Computed values

We ran r²SCAN+rVV10 shifted to the HSE06 gap on HfTlPS₅ (P1̄, #2) and found that its refractive index at 589 nm (at 9° from a) is 2.47, its refractive index at 589 nm (at 17° from c) is 2.60 and its refractive index at 589 nm (nearly perpendicular to the ac plane) is 2.65.